[PBEsol] rutile-type RuO2, (110) slab, 12.6-Å-thick slab: work function = 5.40 eV; vs experiment: RuO2 (P42/mnm): work function = 4.8 eV
[HSE03] monoclinic Pd3Ni7 in C2/m, (110) slab, 10.4-Å-thick slab: D(E) averaged from about 0.2 eV below to about 0.2 eV above EF = 0.322 states/eV per atom, DOS spin polarization near EF = -28.92 %, largest local magnetic moment (spin contribution) = 1.236 Bohr magnetons
[PBEsol] monoclinic Mn2Fe3PtNi2 in Pm, Fe_Pt^0, supercell of 32 atoms (remark: doubtful: a reported test of magnetic order or of stability may not show what is said of it): net μ_spin per cell = 31.16 Bohr magnetons, largest local magnetic moment (spin contribution) = 2.572 Bohr magnetons
[PBEsol+D3] SnGe11 in R3, Sb substituting for Sn, 1 in 4 (remark: doubtful: it includes the strain energy of another functional's geometry): substitution energy E_sub = 0.43 eV
[rVV10] In2SeS in Pmn21: isotropic shear modulus μ (Hill approximation) = 14.62 GPa, E_Hill = 37.47 GPa, Poisson's ratio (Hill) = 0.282
[PBEsol] LaPrRh6B4 in P6/mmm: theoretical density = 9.871 g/cm³, average nearest-neighbour interatomic distance = 2.348 Å, a-axis length = 5.427 Å, cell length c = 6.203 Å, average bond length from Pr to its 20 closest atoms = 3.120 Å, average bond length from La to its 20 closest atoms = 3.130 Å
[PBEsol] hexagonal Ti3PdPt2In3 in P-6: net magnetization = 0.12 μB/atom
[r2SCAN] tetragonal BaPd4BiP2 in P4/mmm, Pd_P^0, supercell of 32 atoms: D(E) averaged from about 0.4 eV below to about 0.4 eV above EF = 0.574 states/eV per atom